Calculations on the (11-20) surface of MoPd3 (R-3m) (6.9 Å film) with HSE06 hybrid DFT yield a work function of 4.4 eV.